Simulation summary

LMBJ predicts that AlBaBO$_{3}$F$_{2}$ (P6$_{3}$/m) (P = 12 GPa) (remark: doubtful) has a hole conductivity effective mass (directional harmonic mean) of 4.393 mₑ.
LDA predicts that ZnRb$_{2}$Cl$_{2}$Br$_{2}$ (I4/mmm) has a hole conductivity effective mass (directional harmonic mean) of 1.610 mₑ, a Voigt–Reuss–Hill shear modulus of 7.96 GPa, a Young's modulus E in the Hill approximation of 21.79 GPa, a C$_{11}$ of 51.93 GPa and a C$_{12}$ of 16.44 GPa.
r2SCAN gives lithium orthovanadate (Li$_{3}$VO$_{4}$) (I-42m) (remark: doubtful) a hole conductivity effective mass (directional harmonic mean) of 5.840 mₑ.
r2SCAN+D3(BJ) predicts that nitrogen (N) (Immm) (P = 3 GPa) (remark: doubtful) has a hole conductivity effective mass (directional harmonic mean) of 3.339 mₑ.
HSE06+D3 predicts that krypton (Kr) (Fm-3m) (remark: doubtful) has a hole conductivity effective mass (directional harmonic mean) of 2.830 mₑ.
r2SCAN predicts that TiAlLaO$_{5}$ (C2/c) (+3% isotropic strain within the (001) plane) has a hole conductivity effective mass (directional harmonic mean) of 4.381 mₑ, a strain energy of 16.87 meV per atom and a mean in-plane stress σ$_{∥}$ (positive = tensile) of 7.148 GPa.
PBEsol gives silver copper sulfide (AgCuS) (Pnma) a hole conductivity effective mass (directional harmonic mean) of 0.591 mₑ.
r2SCAN+D3(BJ) gives AlHg$_{2}$LiSe$_{4}$ (I-4) a hole conductivity effective mass (directional harmonic mean) of 0.398 mₑ.